Formula, Space group, System, Theory, Result
GeSi3, Pmm2, at 2 GPa, LDA, hole conductivity effective mass (directional harmonic mean) 0.185 m_0
Sr2ScReO6, Fm-3m, "+2.25% biaxial strain in the (001) plane, other dimensions held", SevenNet-l3i5 (machine-learned potential), elastic strain energy 14.44 meV atom⁻¹; mean in-plane normal stress in the tension-positive convention 7.316 GPa